First-principles data

HSE12 gives the YCuO3(100) surface (Pnma) (9.3 Å thick) a calculated lowest direct bandgap of 2.268 eV.